Calculated properties

formula, space group, functional, bulk modulus K [GPa]
Ta2CoSi2, P4/mbm, PBEsol, 226
ordered LiTaSe1.5S0.5, #156, PBEsol, 80